crystal, space group, functional, remark, BaSrAu₄–CaSrAu₄ mixing energy (Immm endmembers as reference) [meV/atom]
monoclinic Au₈Sr₂CaBa, C2/m, DFT-PBEsol, doubtful: the cell and its end members may not have kept one structure, 9.482